First-principles data

We ran r2SCAN+rVV10 on one He atom in organosilicate glass (SiCOH) with one methyl group to each Si (modelled as Si22C22O33H66) (at one cell's bottleneck, centred 1.73 Å from the nearest atom of the undisturbed glass, closest contact He to H 2.23 Å, at the transition state) (remark: the glass is a bond-switching model) and found that its Bader effective charge of helium is -0.01 e, its Δr_max of the host atoms is 0.86 Å and its glass strain energy is 0.03 eV.